First-principles data

Calculations on Pd2Pt2NiCu3 (P4mm) (1/1 superlattice) with LDA yield a density of electronic states g(E) within roughly 0.4 eV on either side of the Fermi level of 1.022 states/eV per atom, a spin polarization near the Fermi level of -15.39 %, a highest spin moment of any atom of 0.684 μ_B, a magnetocrystalline anisotropy energy (positive for an easy axis) of -0.051 meV/atom, a uniaxial magnetocrystalline anisotropy constant Ku (positive for easy axis) of -0.651 MJ/m³ and an orbital magnetic moment of the most magnetic element of 0.038 μ_B.
With PBEsol, we obtain for InIr5 (P-3m1) a density of electronic states g(E) within roughly 0.4 eV on either side of the Fermi level of 0.884 states/eV per atom.